Compound & Case & Theory & Result \\
\hline
antipolar orthorhombic (Pbca) ZrO2 with La on 12.5% of the cation sites and Mo on 6.25% of the cation sites & stress-free, one quasi-random Zr26La4Mo2O64 cell & r2SCAN+rVV10 & effective coordination number of La 6.9; mean bond length of La 2.389 Å; effective coordination number of Zr 6.6; mean bond length of Zr 2.151 Å; effective coordination number of Mo 5.5; mean bond length of Mo 1.926 Å \\
Hf₀.₅Zr₀.₅O₂:(La,P) in the polar Pca2₁ phase, on 3.12% and 3.12% of cation sites respectively & cell and ions relaxed to zero stress, single Hf₁₅Zr₁₅LaPO₆₄ SQS cell & r2SCAN+rVV10 & effective coordination number of La 6.8; mean bond length of La 2.381 Å; effective coordination number of Hf 6.6; mean bond length of Hf 2.126 Å; effective coordination number of Zr 6.5; mean bond length of Zr 2.140 Å \\